Simulation summary

Compound  Symmetry  Case  Method  Remark  Number of unpaired spins in charge state +2  Number of unpaired spins in charge state +1  Number of unpaired spins in charge state 0  Number of unpaired spins in charge state -1  Number of unpaired spins in charge state -2  Number of unpaired spins in charge state -3
HfSiO4  I41/amd  Pd on Si's site  r²SCAN  the spin is unsure  0.0  1  0.0  1  0.0  1